Simulation summary

intermetallic TaVNi$_{2}$Al$_{2}$ (P-4m2, #115) was studied in DFT (LDA), where its bulk modulus B$_{0}$ equals 173 GPa. intermetallic OsPdBi (F-43m, #216) was studied in hybrid DFT (HSE06), where its bulk modulus B$_{0}$ equals 156 GPa. Within MACE-MPA-0 (machine-learned potential), TiAg3Se4 (P-43m) is found to have a bulk modulus B$_{0}$ of 15 GPa. Within SOGGA, IrInS (Pmn21) is found to have a bulk modulus B$_{0}$ of 140 GPa. intermetallic YPdZn$_{2}$Al (Imm2, #44) was studied in DFT (PBEsol), where its bulk modulus B$_{0}$ equals 97 GPa. HfMo2SiC4 (P3m1) was studied in SevenNet-l3i5 (machine-learned potential) (remark: doubtful: it relaxed to a cell whose proportions differ from the given one's by over 8%), where its bulk modulus B$_{0}$ equals 201 GPa. Within DFT (PBEsol), Y3ZnGa3Ge2 (P-62m) is found to have a bulk modulus B$_{0}$ of 83 GPa. CaSiGeO5 (C2/c) was studied in DFT (PBEsol), where its bulk modulus B$_{0}$ equals 145 GPa. YInOSe2 (P4/nmm) was studied in hybrid DFT (HSE06), where its bulk modulus B$_{0}$ equals 77 GPa. MgBeSi$_{2}$P$_{4}$ (I-4, #82) was studied in DFT (PBEsol), where its bulk modulus B$_{0}$ equals 86 GPa. Si$_{2}$MoWO$_{10}$ (P-1, #2) was studied in DFT (PBEsol), where its bulk modulus B$_{0}$ equals 75 GPa. Ag$_{2}$InAlS$_{2}$Se$_{2}$ (C2, #5) was studied in PET-OMat-S (machine-learned potential), where its bulk modulus B$_{0}$ equals 51 GPa. Li$_{2}$TlPO$_{4}$ (I-42m, #121) was studied in MACE-MPA-0 (machine-learned potential), where its bulk modulus B$_{0}$ equals 53 GPa. Ni$_{3}$PtN (nickel platinum nitride) (Pm-3m, #221) was studied in optB88-vdW, where its bulk modulus B$_{0}$ equals 228 GPa. ZnMnSn (P4/nmm) was studied in PET-OMat-S (machine-learned potential) (remark: not the ground state), where its bulk modulus B$_{0}$ equals 64 GPa. In$_{2}$B$_{4}$P$_{3}$Sb$_{3}$ (P3m1, #156) was studied in DFT (PBEsol), where its bulk modulus B$_{0}$ equals 88 GPa.